DFT results

| Crystal | Case | Theory | Remark | ΔE_TS = E_TS(with inhibitor) − E_TS(without inhibitor), best site on each surface [eV] |
|---|---|---|---|---|
| a-MoO3 with 4.1 OH/nm² (Mo native oxide model) | reaction Ru(tmm)(CO)3 → Ru(tmm)(CO)2* + CO (Ru(tmm)(CO)3 = tricarbonyl(trimethylenemethane)ruthenium) at a full inhibitor layer of (dimethylamino)trimethylsilane (bound by SiMe3(NMe2) + H* → SiC3H9* + C2H7N; 2.7 per nm²), A = 1.46 nm² per cell | rev-vdW-DF2//r2SCAN+rVV10 | not checked against measurements; one patch of a glass that a learned potential made | 0.79 |
| amorphous Al2O3 surface bearing 7.2 OH groups per nm² | reaction O-H* + MoF6 → O-MoF5* + HF at a full inhibitor layer of butylphosphonic acid (bound by BuPO3H2 + OH* → PC4H10O3* + H2O; 5.4 per nm²), less one molecule per cell,, A = 1.11 nm² per cell | r2SCAN+rVV10 | not checked against measurements; one patch of a glass that a learned potential made; the reference layer relaxed to a lower form; the slab has a lower form | 0.70 |